- PtSe2 (R-3m), sheet, 2 layers: HSE06 electron affinity (EA) 4.28 eV
- K2PuCl6 (C2/m), (110) surface, 5.9 Å slab: HSE06 electron affinity (EA) 4.91 eV
- ScI3 (R-3), 2D slab, layer count 1: r2SCAN+D3(BJ) electron affinity (EA) 4.05 eV
- In2Ga4Te5Se, neutral Se-on-Te antisite (site 5 of 5) in a sheet, simulation box of 36 atoms: PBEsol (remark: doubtful) electron affinity (EA) 3.63 eV
- Ge4SSe3, Te substituting for Se (site 1 of 2) in a sheet, 16.7% Te: PBEsol+SOC electron affinity (EA) 3.43 eV
- LuSeO3F (P21/m), (010) surface, 10.3 Å slab: r2SCAN+D4 electron affinity (EA) 2.69 eV
- Ga5PAs2Sb2 (Cm), (010) surface, 4.1 Å film: PBEsol electron affinity (EA) 3.80 eV
- SbAlTe3 (P-1), (100) surface, 8.1 Å slab: N12-SX electron affinity (EA) 3.69 eV
- KNaLaNbO5 (P4/nmm), (100) surface, 5.8 Å slab: HSE06 electron affinity (EA) 1.86 eV
- MgLa2IrO6 (P21/c), (010) surface, 8.4 Å film: HSE06 electron affinity (EA) 3.85 eV
- Ba2Cu2HfS5 (C2/m), (010) surface, 3.9 Å film: r²SCAN electron affinity (EA) 2.58 eV
- CdZn3Se2Te2 (R3m), (11-20) surface, 6.3 Å slab: PBEsol electron affinity (EA) 3.74 eV
- In5PAs2Sb2 (I-4m2), (100) surface, 4.4 Å slab: PBEsol electron affinity (EA) 3.88 eV
- InSbSe3 (P3m1), sheet, 3 layers: HSE06+D3 (remark: doubtful) electron affinity (EA) 4.31 eV
- Ba2Hf3O8 (C2/m), (110) surface, 17.1 Å slab: HSE06 electron affinity (EA) 1.01 eV
- Ba2AuP (R3m), (11-20) surface, 11.4 Å film: LDA electron affinity (EA) 2.42 eV
- AgCd2GaO4 (I-42m), (100) surface, 12.8 Å slab: PBEsol electron affinity (EA) 6.62 eV
- Pt2SSe2Te (P21), sheet, 2 layers: HSE12+SOC (remark: doubtful) electron affinity (EA) 4.26 eV
- Y2LuScO6 (P-6m2), (11-20) surface, 7.2 Å slab: HSEsol+SOC electron affinity (EA) 1.44 eV
- Sr3GeO (Pnma), (001) surface, 10.6 Å slab: PBEsol electron affinity (EA) 1.88 eV
- KInSe (Cmcm), (110) surface, 11.8 Å film: optB88-vdW electron affinity (EA) 3.81 eV
- YInSnBr6 (P312), (11-20) surface, 3.7 Å film: HSE06 electron affinity (EA) 3.35 eV
- Mg2RuH6 (Fm-3m), (111) surface, 11.4 Å slab: TASK electron affinity (EA) 1.26 eV
- Pb2SnSTe2 (P3m1), (11-20) surface, 4.4 Å slab: r2SCAN+rVV10+SOC electron affinity (EA) 3.69 eV